amorphous TiO₂ with 4.1 OH/nm², reaction OH* + BuPO3H2 → O2P(OH)Bu* + H2O (BuPO3H2 = butylphosphonic acid), A = 1.46 nm² per cell by r²SCAN+rVV10 (remark: one patch of a glass that a learned potential made; other bonds change too; the path is probably at a poor site) => newly formed Ti-O bond length in the product 2.01 Å